DFT results

## In3PdSc4 [#123], W dopant on a Sc site (12-fold site), doped with 12.5% tungsten
DFT-r2SCAN results
cell parameter a: 3.212 Å
c-axis lattice parameter: 15.89 Å
⟨d⟩ from the doped site to its 12 NNs: 3.083 Å
per-atom volume change ΔV/V0: -3.682 %

## Al3NiRh2Zr2Hf (010) surface [#38], t_film = 18.2 Å
DFT-r2SCAN results
surface formation energy: 2.16 J/m2

## HgCdMg3SeTe4 [#1]
DFT-r2SCAN results
calculated energy gap: 1.82 eV

## AlRuZr (100) surface [#63], t_film = 6.1 Å
DFT-PBEsol results
density of states N(E) averaged over approximately EF ± 0.2 eV: 0.769 states/eV per atom

## Ag7Pd2 (10-10) surface [#162], t_film = 12.8 Å
r²SCAN+SOC results
remark: doubtful
density of states N(E) averaged over approximately EF ± 0.2 eV: 0.369 states/eV per atom

## IrMo, (110) film, roughly 10 Å in thickness, corresponding to a {100} face of the cubic parent
DFT-r2SCAN results
electron work function: 4.65 eV

## CdPb2Se2Te [#71], neutral antisite Te on the Se sublattice, 30-atom simulation cell, with respect to the elemental phases
DFT (LDA) results
remark: doubtful: it includes the strain energy of another functional's geometry
E_form: 0.27 eV

## potassium tetrafluoromanganate(III) (KMnF4) [#14], (010) surface, t_film = 11.5 Å
DFT-HSE06 results
average distance from each atom to its closest neighbor: 1.967 Å
slab thickness between the outermost nuclei: 11.02 Å
smallest interatomic separation: 1.796 Å

## Rh2As2TeSe [#4]
PET-OMAD-S (machine-learned potential) results
G_Hill: 69.71 GPa
Young's modulus (Voigt–Reuss–Hill average): 177.6 GPa
highest Γ-point phonon frequency of the simulation cell: 265.7 cm^-1
enthalpy of mixing ΔH_mix from the P213 end members RhAsTe and RhAsSe: 22.79 meV/atom
polycrystalline Poisson's ratio ν (Hill average): 0.274
polycrystalline longitudinal sound velocity: 5.153 km/s

## FeMnSc2CGe2 [#8]
DFT-HSE06 results
density of states N(E) averaged over approximately EF ± 0.2 eV: 0.359 states/eV per atom
electron spin polarization in an energy window around EF: 27.41 %
largest local spin magnetic moment μ_spin: 2.668 μB

## SrMgCu2 [P63/mmc], neutral Mg-on-Cu antisite, 32-atom cell
DFT-HSE06 results
density of states N(E) averaged over approximately EF ± 0.4 eV: 0.413 states/eV per atom

## BiIrSb [#2], neutral antisite Sb on the Bi sublattice, 36-atom simulation cell, with respect to the elemental phases
DFT-PBEsol results
E_form: -0.42 eV